Task: estimate the RPBE at r2SCAN's lattice result for C$_{\mathrm{O}}$-Ga$_{\mathrm{Zr}}$ in baddeleyite (ZrO$_{2}$) (q = +3, 3-coordinate O site, point group C1).
Answer: average distance between the defect C atom and 2 neighboring O atoms 1.280 Å